DFT results

## pristine Ru(0001), reaction MoCl5 → MoCl4* + Cl*, in-plane cell area 1.01 nm²
rev-vdW-DF2//r2SCAN+rVV10 results
remark: r2SCAN+rVV10 missed its lab check on barriers
barrier height measured from the adsorbed state: 0.15 eV
transition-state energy relative to the separated reactants: -5.08 eV

## ceria (CeO2) [Fm-3m], Si on Ce's site
DD-RSH-CAM results
remark: r2SCAN misplaces the host's 4f levels
(4+/3+) level relative to the valence band maximum: 1.35 eV
(4+/3+) level's depth below the conduction band minimum: 3.78 eV
(3+/0) level relative to the valence band maximum: 1.81 eV
(3+/0) level's depth below the conduction band minimum: 3.33 eV

## gallium zinc oxide (amorphous, 5 Ga per 1 Zn), Ga atom (neighbours O at 1.82, 1.84, 1.85 and 1.88 Å; nearest metal Zn at 2.91 Å; 4.97 Å from the defect) at an O vacancy holding two H (charge +1; as one H on metal and a hydroxyl; the missing O was bonded to 3 Ga; nearest metals Ga at 1.8 Å, Ga at 1.9 Å, Ga at 2.3 Å, Zn at 2.8 Å and Ga at 3.0 Å)
r2SCAN results
remark: not checked against measurements; a learned potential made the glass; this method's Ga and In couplings were 30 to 70% too small in two measured radicals; the isotropic part lacks core polarization; this form is never the stable one in HSE06
isotropic ⁶⁹Ga hyperfine interaction A_iso: 106 MHz
⁶⁹Ga hyperfine tensor principal component with the smallest absolute value: 103 MHz
principal value of A(⁶⁹Ga) with the second-largest magnitude: 104 MHz
⁶⁹Ga hyperfine principal value (largest in magnitude): 111 MHz

## the reaction CCCC* → 2 C2* on Si-terminated TaSi2(10-12)
r2SCAN+rVV10//rev-vdW-DF2 results
remark: not checked against measurements
ΔE_rxn (species adsorbed separately): 1.22 eV